{"formula": "TlNi3O6", "sg": "C2/m", "xc": "r²SCAN", "volume per atom [A^3/atom]": 13}
{"formula": "Ir2PdSn4", "sg": "R-3m", "xc": "HSE", "calculated band gap [eV]": 0.0}
{"formula": "La2Zn2In", "sg": "P4/mbm", "case": "neutral In monovacancy, relative to the pure elements, supercell of 30 atoms", "xc": "PET-OMat-S (machine-learned potential)", "E_form [eV]": 1.9}
{"formula": "D022 TaAl3", "sg": "I4/mmm", "case": "Zr substituting for Ta, 11.1% Zr", "xc": "HSE", "electronic density of states near the Fermi level (within about 0.4 eV) [states/eV per atom]": 0.152}
{"formula": "Sc2InAlN4", "sg": "P4/mmm", "case": "neutral In vacancy, 32-atom cell", "xc": "LDA", "calculated energy gap between occupied and unoccupied states [eV]": 0.000}
{"formula": "MnFe6Al5", "sg": "Cmmm", "case": "(010) surface, 6.0 Å film", "xc": "GGA-PBEsol", "electronic density of states near the Fermi level (within about 0.2 eV) [states/eV per atom]": 1.182, "spin polarization near the Fermi level [%]": -45.72, "maximum atom-resolved spin moment [μB]": 1.849}
{"formula": "V2Se", "sg": "P4/nmm", "case": "Te incorporated on the Se sublattice, substitution level 1/8", "xc": "r²SCAN+D3(BJ)", "substitutional energy [eV]": 1.1}
{"formula": "Y4N2STe2 (010) surface", "sg": "C2/m", "case": "7.9-Å-thick slab", "xc": "r²SCAN+D3(BJ)", "CBM depth below vacuum [eV]": 2.8}
{"formula": "ordered In0.75Al0.25As0.25Sb0.75", "sg": "P3m1", "case": "Si incorporated on the As sublattice, substitution level 1/4", "xc": "r²SCAN", "electronic density of states near the Fermi level (within about 0.4 eV) [states/eV per atom]": 0.156}
{"formula": "tetragonal Rh2CoSb (100) surface", "case": "5.9-Å-thick slab", "xc": "LDA", "net magnetization [μB per atom]": 0.5}
{"formula": "LuPb2", "sg": "I4/mmm", "case": "(101) surface, 3.6 Å film", "xc": "MS-B86bl", "WF [eV]": 3.8}
{"formula": "SrMgPdSi2", "sg": "I-4m2", "case": "(100) surface, 6.3 Å film", "xc": "LDA", "electronic density of states near the Fermi level (within about 0.2 eV) [states/eV per atom]": 0.407}
{"formula": "CaIn2Te4", "sg": "Cccm", "xc": "r²SCAN", "calculated widest gap in the density of states around EF [eV]": 1.152, "calculated energy gap between occupied and unoccupied states [eV]": 1.152}
{"formula": "ZnTiN2", "sg": "Pna21", "case": "vanadium incorporated on the Ti sublattice, substitution level 1/8", "xc": "GGA-PBEsol", "substitutional energy [eV]": 1.9}
{"formula": "Ba2Si (010) surface", "sg": "Pnma", "case": "13.2-Å-thick slab", "xc": "HSE", "calculated band gap [eV]": 0.4}
{"formula": "Ba6IrPtAu2", "sg": "R3", "case": "neutral Pt interstitial, 30-atom cell", "xc": "r²SCAN", "maximum atomic displacement in the host lattice [Å]": 0.221}
{"formula": "Ta3TiV4Si4", "sg": "I4mm", "xc": "MS1", "remark": "doubtful: it includes the strain energy of another functional's geometry", "ΔE_mix vs. P4/nmm TaVSi and P4/nmm TiVSi [meV atom⁻¹]": -13.49}
{"formula": "InGa4Te7", "sg": "Pmn21", "xc": "vdW-DF3-opt2", "calculated widest gap in the density of states around EF [eV]": 0.956, "calculated energy gap between occupied and unoccupied states [eV]": 0.000}
{"formula": "CuHgF5", "sg": "P-1", "case": "neutral F monovacancy (next to 2 Cu), relative to the pure elements, supercell of 28 atoms", "xc": "mBEEF", "remark": "doubtful: it includes the strain energy of another functional's geometry", "E_form [eV]": 2.0}
{"formula": "In2BiSbO4", "sg": "P2/m", "xc": "r²SCAN", "remark": "doubtful", "electronic density of states near the Fermi level (within about 0.4 eV) [states/eV per atom]": 0.157}
{"formula": "Ag3Hg2In3Te6Se2", "sg": "P1", "xc": "GGA-PBEsol", "volume per atom [A^3/atom]": 32}
{"formula": "Ca4AgCuN2 (110) surface", "sg": "Amm2", "case": "7.1-Å-thick slab", "xc": "HSE", "calculated band gap [eV]": 0.0}
{"formula": "MoReS4", "sg": "C2/m", "case": "freestanding sheet, 2-layer slab", "xc": "r²SCAN+D3(BJ)", "mean NN distance [Å]": 2.352, "thickness excluding van der Waals radii [Å]": 9.516, "average spacing between adjacent layers [Å]": 6.085}
{"formula": "Ba2LaO3 (010) surface", "sg": "Immm", "case": "10.6-Å-thick slab", "xc": "r²SCAN", "WF [eV]": 2.5}